Calculated properties

With HSE06, we obtain for Pb4Cd2Se3Te3 [No. 8] (remark: doubtful) a me* of 0.21 m_e.
With PBEsol, we obtain for AgMgRhH6 [No. 216] a me* of 0.59 m_e.
Calculations on Ag2MgSiO4 [I-42m] with N12 yield a me* of 0.38 m_e.
Calculations on SrCaZnTeO6 [No. 8] with HLE16 yield a me* of 0.49 m_e.
Calculations on Mg2PdO4 [No. 65] with LDA (remark: doubtful) yield a me* of 0.91 m_e.
Calculations on ZnCd3Te3S [No. 8] with MS1 yield a me* of 0.09 m_e.
With rVV10, we obtain for Te5Se3O18 [R3] a me* of 2.04 m_e.
Calculations on BeZn4S4Te [No. 160] with PBEsol (remark: doubtful: the gap is so narrow that the bands may be inverted) yield a me* of 0.17 m_e.
With r2SCAN, we obtain for GaPTe2Se2 [No. 1] a me* of 0.64 m_e.
With revTPSS, we obtain for In3Al3PAs5 [P3m1] a me* of 0.08 m_e.
With mBJ, we obtain for Cs2SrGe2Se2S2 [C2/m] a me* of 0.42 m_e.
Calculations on CdZn2S3 [No. 119] with AM05+U yield a me* of 0.17 m_e.
Calculations on PbZnSSe [No. 156] with PBEsol yield a me* of 0.19 m_e.
Calculations on Rb2NaInI2Cl2 [P2/m] with r2SCAN yield a me* of 0.67 m_e.
Calculations on Ba2TiPdO6 [No. 225] with HLE17 (remark: doubtful) yield a me* of 0.32 m_e.
With PBEsol+D3(BJ), we obtain for BiNO2F6 [No. 65] (remark: doubtful: it relaxed to a cell whose proportions differ from the given one's by over 8%) a me* of 0.85 m_e.
With r2SCAN, we obtain for Fr2Rb2Ag4Te3Se [No. 8] a me* of 0.10 m_e.
Calculations on Sr2LuAsO6 [No. 12] with MS0 yield a me* of 0.40 m_e.
Calculations on OsSb4 [No. 20] with TPSS yield a me* of 0.51 m_e.
With PBEsol, we obtain for Ba2ScAsS2O4 [No. 139] (remark: doubtful) a me* of 0.53 m_e.
With r2SCAN, we obtain for AgGaGeO4 [No. 82] a me* of 0.33 m_e.
Calculations on Li2AcAlTe2SeS [Cm] with PBEsol yield a me* of 0.57 m_e.
With r2SCAN+D3(BJ)-ATM, we obtain for NaCa2AgBr6 [No. 146] a me* of 0.39 m_e.
With r2SCAN, we obtain for LaAgMoWO8 [No. 82] a me* of 2.07 m_e.
With MS1, we obtain for ZnN6 [No. 5] (remark: doubtful) a me* of 1.46 m_e.
With rSCAN, we obtain for HfRhP [No. 216] a me* of 0.65 m_e.
Calculations on K2SCl4I2 [No. 87] with PBEsol yield a me* of 0.39 m_e.
Calculations on Cs2HgClBr3 [Immm] with TASK yield a me* of 0.65 m_e.
With PBEsol, we obtain for Cd6ZnSe7 [No. 160] a me* of 0.05 m_e.
Calculations on Li2BrClF8 [No. 81] with LDA yield a me* of 3.26 m_e.
With v2-sregTM, we obtain for NaK2OCl [No. 127] a me* of 0.40 m_e.
With PBEsol+D3(BJ), we obtain for Rb2AuCuSe2 [No. 12] a me* of 0.33 m_e.